DFT results

Task: estimate the PBEsol result for cubic CuZnIn (space group F4̄3m, no. 216).
Answer: elastic Debye temperature θD 234.2 K

Q: What does OFR2 give for tetragonal Sr₂Ir₂InSi (space group P4mm, no. 99)?
A: The volume per atom is 23.8 Å^3/atom.

Q: What does r²SCAN+D3(BJ) give for 3R-tantalum disulfide (uniaxial [0001] strain of -1%)?
A: The lowest zone-center optical phonon frequency (negative if imaginary) is 233.3 cm-1.

Q: What does HSE03 give for cubic Mn₄Rh₄Bi₃Sb (space group P4̄3m, no. 215)?
A: The volume per atom is 20.3 Å^3/atom.

Task: estimate the r²SCAN+rVV10 result for tetragonal Fe₂Pd₃Zn (space group P4/mmm, no. 123).
Answer: net spin moment 1.18 μ_B/atom

Task: estimate the rev-vdW-DF2 result for LaPtGe2Si (space group I4mm).
Answer: elastic tensor component C33 147.7 GPa, elastic tensor component C44 48.22 GPa, ν (Hill average) 0.312, vL (polycrystal) 4.340 km s⁻¹, polycrystalline shear wave velocity 2.268 km s⁻¹ and elastic Debye temperature θD 277.6 K

Q: What does PBEsol give for ZnSiN2 (space group I-42d) (+3% biaxial strain in the (110) plane)?
A: The volume per atom is 10.6 Å^3/atom.

Task: estimate the EAM (force field) result for rhombohedral Ni₂Ag₃ (space group R3̄m, no. 166).
Answer: volume per atom 15.1 Å^3/atom